Calculated properties

With r²SCAN+D4, we obtain for Hf₂GeN₂I₄ (#38) a ρ of 6.38 g/cm³ and an E_hull (compound itself excluded from the hull) of 60 meV/atom.
Calculations on half-Heusler ZrCoAs with r²SCAN yield a ρ of 7.65 g/cm³, an E_hull (compound itself excluded from the hull) of -3 meV/atom and a cohesion energy of 5.32 eV atom⁻¹.